Calculated properties

According to r²SCAN+rVV10//rev-vdW-DF2, the reaction Mo((CH3)3CN)2(N(CH3)2)2* → Mo((CH3)3CN)2(CH3NCH2)(N(CH3)2)* + H* on Mo(110) precovered with 9.1 O per nm² (1.75 nm² cell) (remark: the same calculation in rev-vdW-DF2 missed its lab check on clean surfaces' barriers; the barrier may be too high, as the path starts above the reactants' lowest state; the layer rearranges into a higher form than its reference, and a lower one may exist) has an energy of the transition state relative to the gas-phase reactant of -2.92 eV and an energy of the transition state less that on the clean surface, both relative to the gas of 1.90 eV.